H2O* → OH* + H* on Ru(0001) precovered with 6.9 Cl/nm², 1.02 nm² surface supercell / RPBE//rev-vdW-DF2 / E_TS − E_IS, with the adsorbed reactant as initial state 1.45 eV / E_a of the reverse step, with the products adsorbed apart as the reference 0.65 eV / apparent activation barrier, referenced to the gas-phase reactant 1.28 eV / E_TS(covered) − E_TS(clean), both relative to the gas phase 0.57 eV
reaction Ru(CH3CH(CH2)CH3)Cl(CO)3* → Ru(CH3C(CH2)CH3)Cl(CO)3* + H* on Al/Ru-terminated RuAl(110) / optB88-vdW//rev-vdW-DF2 (remark: the same calculation in rev-vdW-DF2 missed its lab check; a ligand is bound by another atom than usual) / E_TS − E_IS, with the adsorbed reactant as initial state 1.22 eV
the reaction Ir(CH2CHCH)(CO)3* → Ir(CO)3* + CH2CHCH* on Ir(211) / rev-vdW-DF2 (remark: this method missed its lab check) / E_TS − E_IS, with the adsorbed reactant as initial state 0.24 eV
reaction SiIOCH(CH2N(CH3)2)(CH3)* ⟶ dmap* + SiI* on a NiSi(010) slab terminated by Ni and Si (cell axes ordered b < a < c), dmap: 1-dimethylamino-2-propoxide / rev-vdW-DF2 (remark: this method missed its lab check; the saddle has no imaginary mode on a rigid slab) / E_TS − E_IS, with the adsorbed reactant as initial state 0.08 eV
the reaction Rh(cyclo[CH2CH2CHCHCH2CHCHCH])(EtCp)* → Rh(EtCp)* + cyclo[CH2CH2CHCHCH2CHCHCH]* on Rh(100) / rev-vdW-DF2 (remark: this method missed its lab check; a bond is so stretched that an adsorbate may be little more than its pieces; close to its periodic image, so may depend on the cell's size; the barrier may be far too high, as the path may not begin at the reactant's lowest pose; the path may not begin at the reactant's pose; DFT didn't follow the whole path; the saddle is mainly another motion than the bond's breaking) / E_TS − E_IS, with the adsorbed reactant as initial state 0.61 eV
the reaction AlI* → Al* + I* on Al/Cu-terminated η2-CuAl(001) (axes b < c < a) / RPBE//rev-vdW-DF2 / E_TS − E_IS, with the adsorbed reactant as initial state 0.18 eV / apparent activation barrier, referenced to the gas-phase reactant -1.40 eV
surface reaction cyclo[CCHCHCHCH]* -> cyclo[CCCHCHCH]* + H* on the (131) face of C54 TiSi2, Si/Ti-terminated, in the a < b < c setting / optB88-vdW//rev-vdW-DF2 (remark: the same calculation in rev-vdW-DF2 missed its lab check) / E_TS − E_IS, with the adsorbed reactant as initial state 1.03 eV
CH3O* dissociation to CH3* + O* on the HfN(100) surface exposing both Hf and N / RPBE//rev-vdW-DF2 / E_TS − E_IS, with the adsorbed reactant as initial state 2.11 eV
elementary step Mo((CH3)3CN)2(N(CH3)2)2(ads) → Mo((CH3)3CN)2(CH3NCH2)(N(CH3)2)(ads) + H(ads) on CO-precovered Mo(321) (5.4 CO nm⁻²), 1.67 nm² surface supercell / optB88-vdW//rev-vdW-DF2 (remark: the same calculation in rev-vdW-DF2 missed its lab check on clean surfaces' barriers; the barrier may be far too high, as the path may not begin at the reactant's lowest pose) / E_TS − E_IS, with the adsorbed reactant as initial state 1.01 eV / apparent activation barrier, referenced to the gas-phase reactant -2.51 eV
step CCC* → C2* + C* on θ-CuAl2(101) terminated by both Al and Cu / RPBE//rev-vdW-DF2 (remark: the surface itself rearranges) / E_TS − E_IS, with the adsorbed reactant as initial state 1.55 eV
elementary step C2H6_ad → 2 CH3_ad on Al-terminated NiAl(100) / optB88-vdW//rev-vdW-DF2 (remark: the same calculation in rev-vdW-DF2 missed its lab check) / E_TS − E_IS, with the adsorbed reactant as initial state 2.07 eV / apparent activation barrier, referenced to the gas-phase reactant 1.84 eV
reaction SiH3CH3* → CH3* + SiH3* on Si-terminated CoSi2(111) precovered with 1.3 iPr-amd per nm², 1.49 nm² cell, iPr-amd: N,N'-diisopropylacetamidinate / r²SCAN+rVV10//rev-vdW-DF2 (remark: the same calculation in rev-vdW-DF2 missed its lab check on clean surfaces' barriers) / E_TS − E_IS, with the adsorbed reactant as initial state 1.69 eV / E_a of the reverse step, with the products adsorbed apart as the reference 2.48 eV / apparent activation barrier, referenced to the gas-phase reactant 1.43 eV